First-principles data

Cu self-diffusion along the coincidence interface of Cu(111) with O-terminated α-Al2O3(0001), matched at 13:4 surface cells, rotated by 13.9°, Al2O3 strained by -4.2% and -4.2%; r²SCAN (remark: this method missed its lab check; an idealized interface; may depend on the cell's width; not relaxed in its magnetic state); migration activation energy of Cu monovacancies along [-101]: 0.53 eV; migration activation energy of Cu monovacancies along [1-21]: 0.53 eV